{"compound": "reaction Mo(PhEt)2* → Mo(cyclo[C(CHCH3)CHCHCHCHCH])(PhEt)* + H* on Mo(110) precovered with 9.1 O per nm²", "system": "1.75 nm² cell, PhEt: ethylbenzene", "method": "harmonic transition-state theory on rev-vdW-DF2", "remark": "this method missed its lab check on clean surfaces' barriers", "log10 of the reverse rate constant in s⁻¹ at 300 °C, per site at unit coverages": -7.1}